Simulation summary

wurtzite InSb (P63mc), (10-10) surface, 16.2 Å film by LAK -> electron affinity (EA) 4.02 eV [experimental value: InSb (F-43m): electron affinity = 4.59 eV (300 K)]